the aqueous equilibrium [Cr(H2O)6]³⁺ + NH3 ⇌ [Cr(NH3)(H2O)5]³⁺ + H2O; PBE0-D3(BJ)/SMD//B3LYP-D4 with 12 explicit outer waters (remark: the same calculation in ωB97M-V/SMD missed its lab check; the method's mean absolute error on like measurements is 2.2 log units); base-10 logarithm of the binding constant K at 25 °C: 6.4
C6H5O⁻ binding to [In(H2O)6]³⁺ in water (giving [In(C6H5O)(H2O)5]²⁺ + H2O), ligand, in any protonation state: phenolate; ωB97M-V/SMD//B3LYP-D4 with 12 explicit outer waters (remark: this method missed its lab check; the method's mean absolute error on like measurements is 1.8 log units); base-10 logarithm of the binding constant K at 25 °C: 6.9; standard Gibbs energy of reaction (ΔrG°) at 25 °C: -39.4 kJ/mol
displacement of 3 H2O from [Hg(H2O)6]²⁺(aq) by CH2N5⁻(aq) to form [Hg(CH3N5)(OH)(H2O)2]⁺(aq), ligand, in any protonation state: 5-aminotetrazolate; r2SCAN-D4/SMD//B3LYP-D4 with no outer waters (remark: the same calculation in ωB97M-V/SMD missed its lab check; the method's mean absolute error on like measurements is 8.8 log units); base-10 logarithm of the binding constant K at 25 °C: 17.1
aqueous ligand exchange [Sc(H2O)7]³⁺ + C2O4²⁻ → [Sc(C2O4)(H2O)5]⁺ + 2 H2O, ligand, in any protonation state: oxalate; ωB97M-V/SMD//B3LYP-D4 with 12 explicit outer waters plus a DLPNO-CCSD(T) correction found without them (remark: the same calculation in ωB97M-V/SMD missed its lab check; the method's mean absolute error on like measurements is 2.3 log units); base-10 logarithm of the binding constant K at 25 °C: 14.5
aqueous-phase ligand exchange between [WF5(H2O)] and F⁻ yielding [WF6]⁻ + H2O; PBE0-D3(BJ)/SMD//B3LYP-D4 with 12 explicit outer waters (remark: the same calculation in ωB97M-V/SMD missed its lab check; the method's mean absolute error on like measurements is 2.2 log units; a species often fell apart among outer waters); base-10 logarithm of the binding constant K at 25 °C: 1.0
addition of one C2H4NO2⁻ ligand to [Ag(H2O)5]⁺ in water to form neutral [Ag(C2H4NO2)(H2O)3] with loss of 2 H2O, ligand, in any protonation state: glycinate; r2SCAN-D4/SMD//B3LYP-D4 with no outer waters (remark: the same calculation in ωB97M-V/SMD missed its lab check; the method's mean absolute error on like measurements is 8.8 log units; a structure keeps a stray imaginary mode); base-10 logarithm of the binding constant K at 25 °C: 8.8
solution-phase equilibrium C7H5O2⁻ + [Ni(H2O)6]²⁺ ⇌ [Ni(C7H5O2)(H2O)5]⁺ + H2O (solvent: water), ligand, in any protonation state: benzoate; ωB97M-V/SMD//B3LYP-D4 with 12 explicit outer waters (remark: this method missed its lab check; the method's mean absolute error on like measurements is 1.8 log units); base-10 logarithm of the binding constant K at 25 °C: 4.7; standard Gibbs energy of reaction (ΔrG°) at 25 °C: -26.9 kJ/mol
ligand substitution reaction [Au(NH3)3(H2O)]³⁺ + NH3 → [Au(NH3)4]³⁺ + H2O in water; ωB97M-V/C-PCM//B3LYP-D4 with no outer waters (remark: the same calculation in ωB97M-V/SMD missed its lab check); base-10 logarithm of the binding constant K at 25 °C: 18.5
displacement of H2O from [BiF4(H2O)]⁻ by F⁻ to form [BiF5]²⁻ in water; ωB97M-V/SMD//B3LYP-D4 with 12 explicit outer waters plus a DLPNO-CCSD(T) correction found without them (remark: the same calculation in ωB97M-V/SMD missed its lab check; the method's mean absolute error on like measurements is 2.3 log units); base-10 logarithm of the binding constant K at 25 °C: 0.5
[In(C2O4)(H2O)4]⁺(aq) + C2O4²⁻(aq) ⇌ [In(C2O4)2(H2O)2]⁻(aq) + 2 H2O, ligand, in any protonation state: oxalate; DLPNO-CCSD(T)/CBS//B3LYP-D4 plus ωB97M-V/SMD solvation with no outer waters (remark: the same calculation in ωB97M-V/SMD missed its lab check; the method's mean absolute error on like measurements is 9.5 log units); base-10 logarithm of the binding constant K at 25 °C: 18.9
ligand substitution reaction [Ga(NH3)3(H2O)3]³⁺ + NH3 → [Ga(NH3)4(H2O)2]³⁺ + H2O in water; PBE0-D3(BJ)/SMD//B3LYP-D4 with 12 explicit outer waters (remark: the same calculation in ωB97M-V/SMD missed its lab check; the method's mean absolute error on like measurements is 2.2 log units); base-10 logarithm of the binding constant K at 25 °C: 2.6
C6H12NO4⁻ binding to [Al(H2O)6]³⁺ in water (giving [Al(C6H13NO4)(OH)(H2O)4]²⁺ + H2O), ligand, in any protonation state: bicinate; PBE0-D3(BJ)/SMD//B3LYP-D4 with no outer waters (remark: the same calculation in ωB97M-V/SMD missed its lab check; the method's mean absolute error on like measurements is 8.8 log units); base-10 logarithm of the binding constant K at 25 °C: 20.2
complexation equilibrium [CeF(H2O)7]²⁺ + F⁻ ⇌ [CeF2(H2O)6]⁺ + H2O in water; ωB97M-V/SMD//B3LYP-D4 with no outer waters (remark: this method missed its lab check; the method's mean absolute error on like measurements is 8.1 log units); base-10 logarithm of the binding constant K at 25 °C: 15.0; standard Gibbs energy of reaction (ΔrG°) at 25 °C: -85.7 kJ/mol
solution-phase equilibrium HO2⁻ + [Mn(H2O)6]²⁺ ⇌ [Mn(HO2)(H2O)5]⁺ + H2O (solvent: water), ligand, in any protonation state: peroxide; r2SCAN-D4/SMD//B3LYP-D4 with 12 explicit outer waters (remark: the same calculation in ωB97M-V/SMD missed its lab check; the method's mean absolute error on like measurements is 1.9 log units); base-10 logarithm of the binding constant K at 25 °C: 3.1
the aqueous equilibrium [SnCl3(H2O)3]⁺ + Cl⁻ ⇌ [SnCl4(H2O)2] + H2O; PBE0-D3(BJ)/SMD//B3LYP-D4 with 12 explicit outer waters (remark: the same calculation in ωB97M-V/SMD missed its lab check; the method's mean absolute error on like measurements is 2.2 log units); base-10 logarithm of the binding constant K at 25 °C: 0.6
the aqueous equilibrium [Fe(CN)(H2O)5]²⁺ + CN⁻ ⇌ [Fe(CN)2(H2O)4]⁺ + H2O, ligand, in any protonation state: cyanide; PBE0-D3(BJ)/SMD//B3LYP-D4 with 12 explicit outer waters (remark: the same calculation in ωB97M-V/SMD missed its lab check; the method's mean absolute error on like measurements is 2.2 log units; a structure keeps a stray imaginary mode); base-10 logarithm of the binding constant K at 25 °C: 5.8
aqueous equilibrium [Mg(H2O)6]²⁺ + C2H4O7P2⁴⁻ ⇌ [Mg(C2H4O7P2)(H2O)4]²⁻ + 2 H2O, ligand, in any protonation state: 1-hydroxyethane-1,1-diphosphonate; ωB97M-V/SMD//B3LYP-D4 with 12 explicit outer waters (remark: this method missed its lab check; the method's mean absolute error on like measurements is 1.8 log units); base-10 logarithm of the binding constant K at 25 °C: 10.4; standard Gibbs energy of reaction (ΔrG°) at 25 °C: -59.6 kJ/mol
the aqueous equilibrium [Ru(C2H3N3)(H2O)5]³⁺ + C2H3N3 ⇌ [Ru(C2H3N3)2(H2O)4]³⁺ + H2O, ligand, in any protonation state: 1,2,4-triazole; PBE0-D3(BJ)/SMD//B3LYP-D4 with no outer waters (remark: the same calculation in ωB97M-V/SMD missed its lab check; the method's mean absolute error on like measurements is 8.8 log units); base-10 logarithm of the binding constant K at 25 °C: 9.1
ligand substitution [Zn(H2O)6]²⁺ + C2H6O2 ⇄ [Zn(C2H6O2)(H2O)4]²⁺ + 2 H2O in aqueous medium, ligand, in any protonation state: ethylene glycol; PBE0-D3(BJ)/SMD//B3LYP-D4 with 12 explicit outer waters (remark: the same calculation in ωB97M-V/SMD missed its lab check; the method's mean absolute error on like measurements is 2.2 log units); base-10 logarithm of the binding constant K at 25 °C: 2.3
C3H3N2⁻ binding to [Co(H2O)6]³⁺ in water (giving [Co(C3H4N2)(OH)(H2O)4]²⁺ + H2O), ligand, in any protonation state: pyrazole; ωB97M-V/C-PCM//B3LYP-D4 with no outer waters (remark: the same calculation in ωB97M-V/SMD missed its lab check); base-10 logarithm of the binding constant K at 25 °C: 44.2
the aqueous equilibrium [Al(H2O)6]³⁺ + C3H6NO3⁻ ⇌ [Al(C3H6NO3)(H2O)4]²⁺ + 2 H2O, ligand, in any protonation state: L-serinate; r2SCAN-D4/SMD//B3LYP-D4 with no outer waters (remark: the same calculation in ωB97M-V/SMD missed its lab check; the method's mean absolute error on like measurements is 8.8 log units); base-10 logarithm of the binding constant K at 25 °C: 19.2
C3H3N2⁻ binding to [Fe(H2O)6]³⁺ in water (giving [Fe(C3H4N2)(OH)(H2O)4]²⁺ + H2O), ligand, in any protonation state: pyrazole; PBE0-D3(BJ)/SMD//B3LYP-D4 with no outer waters (remark: the same calculation in ωB97M-V/SMD missed its lab check; the method's mean absolute error on like measurements is 8.8 log units); base-10 logarithm of the binding constant K at 25 °C: 31.0
the aqueous equilibrium [RhCl5(H2O)]²⁻ + Cl⁻ ⇌ [RhCl6]³⁻ + H2O; r2SCAN-D4/SMD//B3LYP-D4 with 12 explicit outer waters (remark: the same calculation in ωB97M-V/SMD missed its lab check; the method's mean absolute error on like measurements is 1.9 log units); base-10 logarithm of the binding constant K at 25 °C: -6.1
[Co(H2O)6]^2+ + N2H4 <=> [Co(N2H4)(H2O)5]^2+ + H2O (aqueous), ligand, in any protonation state: hydrazine; r2SCAN-D4/SMD//B3LYP-D4 with no outer waters (remark: the same calculation in ωB97M-V/SMD missed its lab check; the method's mean absolute error on like measurements is 8.8 log units); base-10 logarithm of the binding constant K at 25 °C: 5.5
ligand substitution reaction [Ga(H2O)6]³⁺ + C2H3N → [Ga(C2H3N)(H2O)5]³⁺ + H2O in water, ligand, in any protonation state: acetonitrile; LC-ωPBE-D3(BJ)/SMD//B3LYP-D4 with no outer waters (remark: the same calculation in ωB97M-V/SMD missed its lab check; the method's mean absolute error on like measurements is 8.8 log units); base-10 logarithm of the binding constant K at 25 °C: -1.6
solution-phase equilibrium C7H5N2⁻ + [Ni(H2O)6]²⁺ ⇌ [Ni(C7H5N2)(H2O)5]⁺ + H2O (solvent: water), ligand, in any protonation state: benzimidazole; ωB97M-V/SMD//B3LYP-D4 with no outer waters (remark: this method missed its lab check; the method's mean absolute error on like measurements is 8.1 log units); base-10 logarithm of the binding constant K at 25 °C: 9.6; standard Gibbs energy of reaction (ΔrG°) at 25 °C: -54.6 kJ/mol
NCS⁻ binding to [Ru(H2O)6]³⁺ in water (giving [Ru(NCS)(H2O)5]²⁺ + H2O), ligand, in any protonation state: thiocyanate; PBE0-D3(BJ)/SMD//B3LYP-D4 with no outer waters (remark: the same calculation in ωB97M-V/SMD missed its lab check; the method's mean absolute error on like measurements is 8.8 log units); base-10 logarithm of the binding constant K at 25 °C: 16.6
the aqueous equilibrium [Cu(H2O)4]⁺ + N2H4 ⇌ [Cu(N2H4)(H2O)3]⁺ + H2O, ligand, in any protonation state: hydrazine; PBE0-D3(BJ)/SMD//B3LYP-D4 with 12 explicit outer waters (remark: the same calculation in ωB97M-V/SMD missed its lab check; the method's mean absolute error on like measurements is 2.2 log units); base-10 logarithm of the binding constant K at 25 °C: 5.6
displacement of 2 H2O from [Ga(C2H4NO2)(H2O)4]²⁺(aq) by C2H4NO2⁻(aq) to form [Ga(C2H4NO2)2(H2O)2]⁺(aq), ligand, in any protonation state: glycinate; PBE0-D3(BJ)/SMD//B3LYP-D4 with 12 explicit outer waters (remark: the same calculation in ωB97M-V/SMD missed its lab check; the method's mean absolute error on like measurements is 2.2 log units); base-10 logarithm of the binding constant K at 25 °C: 9.5
the aqueous equilibrium [Cr(NH3)4(H2O)2]³⁺ + NH3 ⇌ [Cr(NH3)5(H2O)]³⁺ + H2O; ωB97M-V/C-PCM//B3LYP-D4 with no outer waters (remark: the same calculation in ωB97M-V/SMD missed its lab check); base-10 logarithm of the binding constant K at 25 °C: 7.1
the aqueous equilibrium [Cu(C2H3N3)(OH)] + C2H2N3⁻ ⇌ [Cu(C2H2N3)2]⁻ + H2O, ligand, in any protonation state: 1,2,4-triazole; r2SCAN-D4/SMD//B3LYP-D4 with no outer waters (remark: the same calculation in ωB97M-V/SMD missed its lab check; the method's mean absolute error on like measurements is 8.8 log units); base-10 logarithm of the binding constant K at 25 °C: 11.0
aqueous equilibrium [Bi(H2O)8]³⁺ + C6H5N3 ⇌ [Bi(C6H5N3)(H2O)8]³⁺, ligand, in any protonation state: benzotriazole; ωB97M-V/SMD//B3LYP-D4 with no outer waters (remark: this method missed its lab check; the method's mean absolute error on like measurements is 8.1 log units); base-10 logarithm of the binding constant K at 25 °C: -2.5; standard Gibbs energy of reaction (ΔrG°) at 25 °C: 14.4 kJ/mol